Calculated properties

## amorphous In-Ga-Zn-O (In:Ga:Zn = 1:1:2), O atom (neighbours In at 2.12 Å (which has 4 O), In at 2.16 Å (5 O), In at 2.32 Å (5 O), In at 2.40 Å (6 O); 2.87 Å from the defect) at an O vacancy with one H 4.3 Å away (charge 0; as H on metal; the missing O was bonded to 2 In and 2 Zn; the metals nearest to the vacant site are Zn at 1.9 Å, In at 2.1 Å, Zn at 2.2 Å, Zn at 2.6 Å and Zn at 3.2 Å)
HSE06 on r2SCAN geometries results
remark: a learned potential made the glass; it may ionize in a larger cell; this form is never the stable one in HSE06
s contribution to the local spin moment in the PAW sphere: 0.006 electrons
α minus β p-electron population in the atom's PAW sphere: 0.039 electrons

## tetragonal rutile tin dioxide, Al_Sn-Al_Sn, charge -1, spin 1/2, about Cs symmetry, nucleus: Sn with 6 O at 2.05 to 2.10 Å, 4.69 Å from the atom with the most spin, mean of 2 alike
HSE06 results
Voronoi spin population of the atom: 0.000 electrons
integrated d spin density inside the atomic PAW sphere: 0.001 electrons

## S substituting for O near the interface of amorphous HfO2 on single-layer WS2, 3.0 Å into the amorphous HfO2 from interface 1, at a site bonded to 3 Hf
r2SCAN+rVV10 results
remark: one site in one model; a metastable level in HSE06; includes a wider rearrangement of the stack; not converged with the cell's size; the same calculation in HSE06 missed its lab check
trap level Et(+4/+3) measured from EV of the WS2 monolayer: 1.40 eV
trap level Et(+2/+1) measured from EV of the WS2 monolayer: 1.49 eV

## amorphous In-Ga-Zn-O (In:Ga:Zn = 2:1:1), O atom (bonded to 2 In and 2 Zn; 3.33 Å from the defect) at an O vacancy (charge +2; the missing O was bonded to 1 In, 2 Ga and 1 Zn; nearest metals In at 1.9 Å, Ga at 2.2 Å, Zn at 2.2 Å, Ga at 2.3 Å and Zn at 2.9 Å)
HSE06 on r2SCAN geometries results
remark: such values missed their lab check; a learned potential made the glass
¹⁷O C_Q: 3.52 MHz

## amorphous form of In2O3, In atom (with a share of the trapped electrons; neighbours O at 2.13, 2.13, 2.21 and 2.27 Å; nearest metal In at 2.92 Å; 5.44 Å from the defect) at interstitial H (charge -1; as a hydroxyl; nearest metals In at 2.6 Å, In at 2.7 Å, In at 2.7 Å, In at 2.7 Å and In at 2.9 Å)
LAK ΔSCF on r2SCAN geometries results
remark: not checked against measurements; a learned potential made the glass; it may ionize in a larger cell; metals trap two of the electrons, and in HSE06 such forms are almost never as stable as charge +1; without the cell's charged background, about 0.2 eV higher per unit of positive charge
indium 3d core-level binding energy minus its mean value in the film without defects: -0.62 eV

## regular carbon-carbon bond close to the polar-face 4H-SiC/SiO2 interface in model 4, 1.1 Å into the 4H-SiC from interface 1, the Si face, (0001), of 4H-SiC against SiO2, total charge 0, reaction: C-C + H2O → C-OH + H-C
r2SCAN+rVV10 + transition-state theory with a kT/h prefactor results
remark: one path at one site in one model; not checked against measurements
log10(k_forward [s⁻¹]), ZPE included, at 125 °C: -27.1
log10(k_forward [s⁻¹]), ZPE included, at 400 °C: -10.5
decadic logarithm of the ZPVE-corrected rate constant of the reverse reaction in s⁻¹ at 125 °C: -11.6
decadic logarithm of the ZPVE-corrected rate constant of the reverse reaction in s⁻¹ at 400 °C: -1.4

## cubic boron arsenide (F-43m), platinum hopping between interstitial positions, path: the lowest for long-range travel, charge 0
r2SCAN results
remark: it may have changed its form; not checked against measurements
migration energy at +1% strain under uniaxial stress along [110], most favorable orientation: 1.041 eV

## RhAl (Pm-3m), Ge on Al's site
r2SCAN results
partial charge on germanium from Bader analysis: 0.38 e
Ge magnetic moment: 0 Bohr magnetons
trace of the relaxation volume tensor: 1.4 Å3
d_min(Ge-Rh): 2.56 Å
d_min(Ge-Al): 3.01 Å

## aqueous conversion of [Bi(NH2OH)(OH)(H2O)5]²⁺ (capped octahedral, singlet, ligand bound by 1 amine N, protonated at O on N) to [Bi(NH2OH)(OH)(H2O)5]²⁺ (pentagonal bipyramidal, singlet, ligand bound by 1 O on N, protonated at amine N), ligand, in any protonation state: hydroxylamine
ωB97M-V/SMD//B3LYP-D4 with 12 explicit outer waters and a learned potential's vibrations results
remark: not checked against measurements; unsure by about 10 kJ/mol
ΔG° at 25 °C: 14.0 kJ/mol

## gaseous WF6(SMe2), name: (dimethyl sulfide)hexafluorotungsten
binary-encounter-Bethe (BEB) theory on G0W0 levels//ωB97X-D3(BJ) results
remark: not checked against measurements
peak electron-impact TICS: 20.3 Å²
peak position of the electron-impact ionization cross section: 97 eV

## the gas-phase oxidative addition Ir(CH2CHCH2)(CO)3 + CH3OH → IrH(CH2CHCH2)(CH3O)(CO)3
ωB97X-D3(BJ) results
Hirshfeld partial charge on Ir in the reaction product: 0.18 e

## ordered Hf0.5Zr0.5O2 (Pc), Ga_Hf-N_O, polar orthorhombic phase, Hf and Zr in alternate (001) planes, charge -1, spin 1/2, on the O site with 2 Hf and 1 Zr at a mean 2.11 Å, about C1 symmetry, nucleus: Zr with 6 O at 2.02 to 2.31 Å and 1 N at 2.25 Å, 2.25 Å from the atom with the most spin
DD-PBE0 on HSE06 geometries results
remark: this charge is never the stable one; the isotropic part is numerically unsure by about 3 MHz; the isotropic part lacks core polarization
a_iso(⁹¹Zr): 9.36 MHz

## hydroxylated monoclinic HfO2(-111), with 2.3 terminal OH and 2.3 bridging OH per nm², band of the skeletal bend at C bonded to two C and N (mixed with the skeletal bend at CH bonded to two C; skeletal bend at Hf bonded to N and six O; the 3rd highest in wavenumber of 3 such; one mode per cell) at the reacting site after the step OH* + aniline → NHPh* + H2O, 1.3 nm² cell
r2SCAN+rVV10 results
remark: not checked against measurements; the product may have lower forms
integrated IR absorption intensity per cell, polarised along the surface normal: 0.4 km/mol

## amorphous In-Ga-Zn-O (In:Ga:Zn = 1:4:1), O atom (neighbours Ga at 1.87 Å (which has 4 O), Zn at 1.97 Å (4 O), Zn at 2.08 Å (4 O), Ga at 2.10 Å (5 O); 2.49 Å from the defect) at interstitial H (charge -1; as H on metal; nearest metals Ga at 1.7 Å, Zn at 1.8 Å, Ga at 2.8 Å, Ga at 3.0 Å and Ga at 3.1 Å)
HSE06 ΔSCF on r2SCAN geometries results
remark: not checked against measurements; a learned potential made the glass; usually not the lowest form at this charge; without the cell's charged background, about 0.2 eV higher per unit of positive charge
oxygen 1s core-level binding energy minus its mean value in the film without defects: -0.22 eV

## bare Si(100), with buckled dimers (p(2×2)), C atom (in C9H24HfN3; bonded to 3 H and N; one of 3 alike) of the adsorbed product of the step Hf(NEtMe)4 → Hf(NEtMe)3* + NEtMe*, coverage 0.85 per nm²
PBEsol ΔSCF on r2SCAN+rVV10 geometries results
remark: not checked against measurements; the product may have lower forms
core-level shift of C 1s, referenced to C bonded to 3 H and N in isolated Hf(NEtMe)4, mean of 4 such atoms: 0.08 eV

## MoP (molybdenum phosphide) (P-6m2), substrate-free layer, 3.02 nm thick, parallel to the (0001) plane, 19 atomic layers, both faces Mo-terminated, with 5.5 F atoms/nm² adsorbed in an ordered layer on the top face
PBEsol on rescaled r2SCAN geometries results
remark: this method missed its lab check on elements' work functions
work function Φ averaged over both faces: 4.44 eV

## bare Cu(100), O atom (bonded to N) of intact adsorbed NO, coverage 0.99 per nm²
r2SCAN+rVV10 results
bond length d(O-N): 1.23 Å
z coordinate relative to the highest non-hydrogen atom of the slab without adsorbate: 2.3 Å

## bare In0.5Ga0.5As(110), C atom (bonded to O and 2 C) of intact adsorbed hexafluoroacetylacetone (enol), coverage 0.69 per nm²
r2SCAN+rVV10 results
remark: the alloy is an ordered stand-in
bond length d(C-O): 1.32 Å
shortest C–C bond length: 1.34 Å
max. C-C bond distance: 1.52 Å
z coordinate relative to the highest non-hydrogen atom of the slab without adsorbate: 1.7 Å

## amorphous In-Ga-Zn-O (In:Ga:Zn = 5:1:3), O atom (neighbours Ga at 1.89 Å (which has 4 O), Zn at 2.02 Å (4 O), In at 2.24 Å (6 O), In at 2.35 Å (5 O); 3.54 Å from the defect) at an O vacancy with one H 3.7 Å away (charge +1; as H on metal; the missing O was bonded to 3 In and 1 Zn; the metals nearest to the vacant site are Zn at 1.6 Å, In at 2.1 Å, In at 2.6 Å, Zn at 3.0 Å and In at 3.0 Å)
HSE06 ΔSCF on r2SCAN geometries results
remark: not checked against measurements; a learned potential made the glass; without the cell's charged background, about 0.2 eV higher per unit of positive charge
oxygen 1s core-level binding energy minus its mean value in the film without defects: 0.08 eV

## orthorhombic antipolar Hf0.5Zr0.5O2 (space group No. 61, Pbca) containing scandium on 12.5% and tungsten on 6.25% of its cation sites, stress-free, one quasi-random Hf13Zr13Sc4W2O64 cell
r2SCAN+rVV10 results
effective number of nearest neighbors of Sc: 6.8
mean bond length at Sc sites: 2.163 Å
effective number of nearest neighbors of Hf: 6.8
mean bond length at Hf sites: 2.131 Å
effective number of nearest neighbors of Zr: 6.7
mean bond length at Zr sites: 2.140 Å

## amorphous gallium-zinc oxide (1:5 Ga:Zn), O atom (neighbours Ga at 1.87 Å (which has 4 O), Zn at 1.96 Å (4 O), Zn at 2.02 Å (3 O), Zn at 2.26 Å (4 O); 2.62 Å from the defect) at an O vacancy (charge 0; the missing O was bonded to 1 Ga and 2 Zn; nearest metals Ga at 1.5 Å, Zn at 1.5 Å, Zn at 1.8 Å, Ga at 3.1 Å and Zn at 3.2 Å)
HSE06 on r2SCAN geometries results
remark: such values missed their lab check; a learned potential made the glass
¹⁷O C_Q: 3.34 MHz
quadrupole asymmetry parameter η: 0.23

## ligand-loss step in which adsorbed Ir(CH3C(O)CHC(CH2)O)(acac)2 sheds its CH3C(O)CHC(CH2)O ligand, which stays adsorbed, leaving Ir(acac)2*, on Ir(100), acac: acetylacetonate
harmonic transition-state theory on r2SCAN+rVV10//rev-vdW-DF2 results
remark: the same calculation in rev-vdW-DF2 missed its lab check on barriers; the barrier may be too low, as DFT didn't follow the whole path
200 °C forward rate constant, log10(k/s⁻¹): 6.6
300 °C forward rate constant, log10(k/s⁻¹): 8.1
400 °C forward rate constant, log10(k/s⁻¹): 9.1
log₁₀(k_−1/s⁻¹), reverse step, per site with θ = 1 for each reacting adsorbate, T = 300 °C: -4.0

## clean platinum (111) surface, ordered monolayer of the alcohol C10H5F17O (R-OH → RO* + ½ H2, R = 1H,1H,2H,2H-perfluorodecyl), 3.75 molecules per nm², 1 per cell
rev-vdW-DF2 results
number of tail bonds in the gauche conformation: 0 per cell
mean molecule–substrate bond count: 1 per molecule
length of the bond between the molecule's oxygen atom and the surface platinum atom: 2.01 Å

## free-standing (-111) slab of monoclinic (P21/c) ZrO2 with 6 cation layers, with 2 H2O taken up on each face, doped with 2 N for O and 1 O vacancy per 44 Å² cell, dopants in the second cation layer
PBEsol on r2SCAN+rVV10 geometries results
remark: not checked against measurements
solution energy with NH3 consumed and H2O released: 2.834 eV per N

## hydroxylated (101) face of α-cristobalite SiO2 with 4.9 OH nm⁻² present as single silanols, band of the rock of CH3 bonded to Si (mixed with the antisymmetric Si-C stretch of CH3 bonded to Si; the 3rd highest in wavenumber of 3 such; one mode per cell) at the reacting site before the step O-SiMe3* + BCl3 → O-BCl2* + SiMe3Cl (earlier: SiMe3(NMe2) binds at O-H and loses NMe2 as HNMe2), 1.6 nm² cell
PBEsol results
remark: not checked against measurements
integrated IR absorption intensity per cell, polarised along the surface normal: 0.0 km/mol

## OH-terminated amorphous Ta2O5 (4.7 OH nm⁻²), surface Ta atom (bonded to 5 O, and to O of the adsorbate; 1.9 Å below the adsorbate-free surface's top heavy atom) beside reacted acetic acid (split into C2H3O2 (on Ta) and H (on O)), coverage 0.79 per nm²
HSE06 ΔSCF on r2SCAN+rVV10 geometries results
remark: its lab check passed, but had no case like this; one small patch, and a learned potential made the glass; the surface is metastable, as it has a lower form; other products may be lower; less sure for a transition metal in a compound
Ta 4f7/2 core-level shift with respect to the substrate line: 0.10 eV

## Ge(111), with one Cl on each top Ge atom, after adsorbing 6.4 Cl per nm², removal of one surface atom as GeCl3(g), 1.25 nm² cell
r2SCAN+rVV10 results
remark: not checked against measurements; a rebuilt layer, which a real surface needn't reach; an upper bound
ΔE_rem (minimum over sites found, any ligands supplied by the surface): 2.27 eV

## amorphous indium-gallium oxide (1:2 In:Ga), O atom (neighbours Ga at 1.85 Å (which has 4 O), Ga at 1.92 Å (4 O), In at 2.11 Å (5 O); 2.26 Å from the defect) at an O vacancy (charge +2; the missing O was bonded to 1 In and 2 Ga; nearest metals Ga at 2.0 Å, Ga at 2.3 Å, In at 2.5 Å, Ga at 2.9 Å and Ga at 3.1 Å)
r2SCAN results
remark: such values missed their lab check; a learned potential made the glass
¹⁷O C_Q: 5.31 MHz
quadrupole asymmetry parameter η: 0.54

## pristine Mo(110), band of the twist of CH2 bonded to C and three Mo (mixed with the antisymmetric deformation of CH3 bonded to C; rock of CH3 bonded to C; one mode per cell) at the reacting site before the step Et* → CH2=CH2* + H* (earlier: Et is adsorbed alone), 1.1 nm² cell
rev-vdW-DF2 results
remark: such values missed their lab check in r2SCAN+rVV10
harmonic normal-mode frequency: 1131 cm-1

## 4H-silicon carbide, Ti_Si-F_i, 4H polytype, charge +1, on the Si site with 4 C at 1.88 to 1.89 Å, atom: F with 1 C at 1.45 Å and 1 Ti at 1.86 Å, part of the defect
r2SCAN results
QTAIM atomic charge of F in the ground state: -0.71 e

## rhombohedral lanthanum aluminate, Ni_i center
HSE06 results
remark: a lower state may be missing; this method missed its lab check on levels
zero-phonon line energy E_ZPL for capture of an electron by the defect with charge +2: 3.05 eV
relaxation energy for electron capture in charge state +2: 1.39 eV
mean energy of the phonons coupled to electron capture by a center of charge +2: 80 meV
lower bound on the Huang–Rhys factor S for electron capture in charge state +2: 17.4
classical energy barrier to non-radiative electron capture by the defect in charge state +2: 0.49 eV
luminescence band maximum for radiative capture of an electron by the defect with charge +2: 1.66 eV

## AlN(0001) with a 3:4 ratio of adsorbed F to top-layer Al, surface Al atom (bonded to F and 3 N; 1.7 Å below the adsorbate-free surface's top heavy atom) beside intact adsorbed GaMe3, coverage 1.00 per nm²
HSE06 ΔSCF on r2SCAN+rVV10 geometries results
remark: its lab check passed, but had no case like this; the slab has an unscreened polarization field; the slab's own field lowers the top's lines by roughly 0.55 eV against the substrate's; its calibration, in a metal, may not carry over; at best metastable, as a reacted form is lower; a bond of the surface opens
Al 2p3/2 BE (vs. E_vac of the adsorbate-free surface, one-point calibration to experiment): 79.61 eV